DFT results

crystal; space group; case; method; result
SrAuSnPb; C2/m; 2 + 2 superlattice; N12; calculated band gap 0.00 eV
intermetallic MnFeCo; #65; periodic 1/1 multilayer; PBEsol; "spin polarisation near the Fermi level 14.50 %; largest spin moment on one atom 2.399 μB"